Calculated properties

r2SCAN meta-GGA predicts that a defect pair of Mg incorporated on the In sublattice and W incorporated on the In sublattice in bixbyite In2O3 [Ia-3, cubic] (net charge +2, on 6-fold In (In–O distance 2.18 Å) and 6-fold In (In–O distances 2.13 to 2.23 Å) sites) has a q_Bader(In) for one atom 4.3 Å from the defect center of 1.93 e, a q_Bader(In) for one atom 4.4 Å from the defect center of 1.93 e and a q_Bader(In) for one atom 4.9 Å from the defect center of 1.93 e.